First-principles data

PBEsol predicts that zirconium carbide (Zr$_{6}$C$_{5}$) (space group C2/m, monoclinic) has a density of states within about 0.4 eV of the Fermi level of 0.284 states/eV per atom, a shear modulus (Hill average) of 148.4 GPa, a Young's modulus (Hill average) of 355.7 GPa, a Poisson's ratio (Hill average) of 0.199, a longitudinal speed of sound in a polycrystal of 7.747 km/s and a transverse speed of sound in a polycrystal of 4.751 km/s. r2SCAN gives lithium zirconium selenide (LiZrSe$_{2}$) (space group P$\bar{3}$m1, trigonal) a density of states within about 0.4 eV of the Fermi level of 0.406 states/eV per atom. PBEsol predicts that ordered MnSe$_{0.125}$Te$_{0.875}$ (space group P3m1, trigonal) (remark: not the ground state) has a density of states within about 0.4 eV of the Fermi level of 0.789 states/eV per atom, a spin polarisation near the Fermi level of -75.44 % and a largest spin moment on one atom of 4.432 μB. r2SCAN predicts that Hf2ZrPt3Zn3 (space group Amm2) has a density of states within about 0.4 eV of the Fermi level of 0.568 states/eV per atom, a highest zone-centre vibration of the computed cell of 208.6 cm⁻¹ and an energy of mixing from ZrPtZn and HfPtZn in the P-62m structure of -0.088 meV/atom. r2SCAN predicts that the Cr-Pd compound CrPd$_{2}$ (space group Fmmm, orthorhombic) has a density of states within about 0.4 eV of the Fermi level of 0.792 states/eV per atom, a highest zone-centre vibration of the computed cell of 259.8 cm⁻¹ and a largest spin moment on one atom of 3.243 μB. r2SCAN predicts that Al$_{3}$GaN$_{2}$PAs (space group Cm, monoclinic) has a density of states within about 0.4 eV of the Fermi level of 0.130 states/eV per atom, a highest zone-centre vibration of the computed cell of 564.8 cm⁻¹ and an energy of mixing from Ga4N2PAs and Al4N2PAs in the I-42m structure of -5.330 meV/atom. r2SCAN+SOC gives yttrium hafnium nitride (Y$_{2}$HfN$_{3}$) (space group C2/m, monoclinic) a density of states within about 0.4 eV of the Fermi level of 0.177 states/eV per atom. LAK gives barium iridium oxide (BaIr$_{2}$O$_{6}$) (space group P$\bar{3}$1m, trigonal) a density of states within about 0.4 eV of the Fermi level of 0.490 states/eV per atom. r2SCAN gives ordered Ge$_{0.5}$Si$_{4.5}$C (space group Pmm2, orthorhombic) (+0.8% uniaxial strain along [100]) a density of states within about 0.4 eV of the Fermi level of 0.042 states/eV per atom, an energy relative to the unstrained cell of 0.607 meV/atom and a uniaxial stress, positive in tension of 1.483 GPa. OFR2 predicts that Mg2Hg2RhNi (space group C2) has a density of states within about 0.4 eV of the Fermi level of 0.436 states/eV per atom. WC predicts that AuCu3 (space group R-3m) has a density of states within about 0.4 eV of the Fermi level of 0.266 states/eV per atom. rMS-RPBEl gives scandium tin oxide (Sc$_{3}$SnO) (space group Pm$\bar{3}$m, cubic) a density of states within about 0.4 eV of the Fermi level of 0.973 states/eV per atom.